{"compound": "non-crystalline Si₃N₄ with 4.3 surface NH₂ and 4.3 surface NH per square nanometer", "system": "H2 adsorbed on a full inhibitor layer of acetylacetone (enol) (bound by Hacac + NH2* → C5H7O2* + NH3; 3.4 per nm²), 1.16 nm² cell", "method": "transition-state theory on r2SCAN+rVV10", "remark": "this method missed its lab check on layers' densities and losses; one patch of a glass that a learned potential made; the slab has a lower form", "log10 of the prefactor of molecular desorption in s⁻¹ (250 °C)": 12.8, "log10 of the rate constant of molecular desorption in s⁻¹ (250 °C)": 13.0, "log10 of the rate constant of molecular desorption in s⁻¹ (350 °C)": 13.0, "log10 of the rate constant of molecular desorption in s⁻¹ (450 °C)": 12.9}
{"compound": "amorphous SiO₂ surface bearing 4.1 OH groups per nm²", "system": "bis(ethylbenzene)molybdenum adsorbed on a full inhibitor layer of butylphosphonic acid (bound by BuPO3H2 + OH* → PC4H10O3* + H2O; 3.4 per nm²), 1.45 nm² cell", "method": "transition-state theory on r2SCAN+rVV10", "remark": "not checked against measurements; one patch of a glass that a learned potential made; the slab has a lower form; with estimated vibrations", "log10 of the prefactor of molecular desorption in s⁻¹ (250 °C)": 18.4}
{"compound": "AlN(0001), with NH2 on three in four of the top Al atoms and NH3 on the rest, carrying the product of Ru(tmm)(CO)3 → Ru(tmm)(CO)2* + CO", "system": "H2 adsorbed, 1.00 nm² cell", "method": "transition-state theory on r2SCAN+rVV10", "remark": "not checked against measurements; the polar slab has an unscreened field; the precursor's own reaction is doubtful", "log10 of the prefactor of molecular desorption in s⁻¹ (250 °C)": 12.2, "log10 of the rate constant of molecular desorption in s⁻¹ (150 °C)": 12.4, "log10 of the rate constant of molecular desorption in s⁻¹ (250 °C)": 12.4, "log10 of the rate constant of molecular desorption in s⁻¹ (350 °C)": 12.3, "log10 of the rate constant of molecular desorption in s⁻¹ (450 °C)": 12.3}
{"compound": "amorphous HfO2 with 6.7 OH per nm²", "system": "(cyclopentadienyl)tris(dimethylamido)hafnium adsorbed on a full inhibitor layer of CF3COOH (bound by CF3COOH + OH* → C2O2F3* + H2O; 4.2 per nm²), less one molecule per cell,, 1.19 nm² cell", "method": "transition-state theory on r2SCAN+rVV10", "remark": "not checked against measurements; one patch of a glass that a learned potential made; with estimated vibrations", "log10 of the prefactor of molecular desorption in s⁻¹ (250 °C)": 19.1}
{"compound": "amorphous TiO₂ with 4.1 OH per square nanometre, following O-H* + MoO₂Cl₂ → O-MoO₂Cl* + HCl", "system": "H2 adsorbed, 1.46 nm² cell", "method": "transition-state theory on r2SCAN+rVV10", "remark": "not checked against measurements; one patch of a glass that a learned potential made; the precursor's own reaction is doubtful", "log10 of the prefactor of molecular desorption in s⁻¹ (250 °C)": 11.9, "log10 of the rate constant of molecular desorption in s⁻¹ (150 °C)": 12.5, "log10 of the rate constant of molecular desorption in s⁻¹ (250 °C)": 12.4, "log10 of the rate constant of molecular desorption in s⁻¹ (350 °C)": 12.3, "log10 of the rate constant of molecular desorption in s⁻¹ (450 °C)": 12.2}
{"compound": "bare tungsten(110)", "system": "H2 adsorbed on a full inhibitor layer of acetylacetone (enol) (bound by Hacac → C5H7O2* + ½ H2; 2.7 per nm²), 1.48 nm² cell", "method": "transition-state theory on r2SCAN+rVV10", "remark": "this method missed its lab check on layers' densities and losses", "log10 of the prefactor of molecular desorption in s⁻¹ (250 °C)": 12.3, "log10 of the rate constant of molecular desorption in s⁻¹ (150 °C)": 12.9, "log10 of the rate constant of molecular desorption in s⁻¹ (250 °C)": 12.8, "log10 of the rate constant of molecular desorption in s⁻¹ (350 °C)": 12.7, "log10 of the rate constant of molecular desorption in s⁻¹ (450 °C)": 12.6}